{"compound": "HfSiO4", "space_group": "I41/amd", "system": "Ir on Hf's site", "method": "DD-RSH-CAM", "remark": "this charge state isn't settled", "d_min(Ir–O), q = 0 [angstrom]": 1.95, "off-centre displacement of the Ir atom at charge 0 [angstrom]": 0.48, "d_min(Ir–O), q = -1 [angstrom]": 1.99, "off-centre displacement of the Ir atom at charge -1 [angstrom]": 0.48, "d_min(Ir–O), q = -2 [angstrom]": 2.10, "off-centre displacement of the Ir atom at charge -2 [angstrom]": 0.44}